OH-terminated amorphous SiO₂ (4.1 OH nm⁻²), reaction SiMe2(nBu)(NMe2) → SiC8H21N(H)* (in which the surface's O-H bond parts, with what it took from the surface in brackets; SiMe2(nBu)(NMe2) = butyl(dimethylamino)dimethylsilane), at a gas pressure of 10 Pa, in a 1.45 nm² simulation cell / transition-state theory on rev-vdW-DF2//r2SCAN+rVV10 (remark: this method missed its lab check on sticking probabilities; one patch of a glass that a learned potential made; the saddle may be that of another motion; the slab has a lower form) / log10[k(250 °C)/s⁻¹] for the adsorbed precursor state reacting 8.4